intermetallic MnCu5 (P2/m, #10) was studied in DFT-PBE, where its magnetization M equals 0.60 Bohr magnetons per atom.